Simulation summary

W₄Ni₉ intermetallic in R3̄m, rhombohedral, neutral W-site vacancy (V(W)) (16-fold site), 52-atom supercell, Ni-rich conditions; MACE-MPA-0 (machine-learned potential); formation energy: 2.73 eV
actinium zinc manganese oxide (Ac₂ZnMnO₆) in C2/m, monoclinic, neutral Mn antisite on the Ac site (Mn(Ac)), supercell size: 30 atoms, reference: pure elements; DFT (PBEsol); formation energy: 6.61 eV